Computed values

PET-OMAD-S (machine-learned potential) gives CdMg3Se2STe (Cm) (remark: without LO-TO splitting) a highest zone-center phonon frequency of 304 cm-1.
MACE-MPA-0 (machine-learned potential) gives CdSr2O3 (I4/mmm, No. 139) a volume of 16 Å³/atom.
r2SCAN meta-GGA predicts that KRbCl2F2 (Cmcm, No. 63) has a mean electron effective mass of 1.72 m_e.
rVV10 gives W2Se2STe (Cm, No. 8) a calculated band gap of 0.6 eV.
r2SCAN meta-GGA predicts that Ge5SSeTe3 (Cm) (+2% biaxial strain in the (001) plane) (remark: without LO-TO splitting) has a highest zone-center phonon frequency of 265 cm-1.
PET-OMat-S (machine-learned potential) predicts that LiIrSe2 (P-3m1) has a bulk modulus of 60 GPa.
HISS gives Ga5In3Se5S3 (P3m1, No. 156) (under 3 GPa pressure) a calculated band gap of 1.8 eV.
PET-OMat-S (machine-learned potential) predicts that SrPbFeNbO6 (F-43m) (remark: not the ground state; without LO-TO splitting) has a highest zone-center phonon frequency of 872 cm-1.
RPA@r²SCAN predicts that KAsS2 (P-3m1, No. 164) has a formation energy of -0.6 eV/atom.
HSE12 gives AlInS2 (Pnma, No. 62) (with the lattice vectors of InAlSe2) a calculated band gap of 2.0 eV.
PBEsol on HSE06 bands with spin–orbit coupling predicts that GeSi2 (P-3m1, No. 164) has a hole mobility at 300 K (along c) of 977.5 cm²/(V s).
HSE06 hybrid DFT gives Ag2ZnPbS4 (I-42m) (at 3 GPa) (remark: without LO-TO splitting) a highest zone-center phonon frequency of 326 cm-1.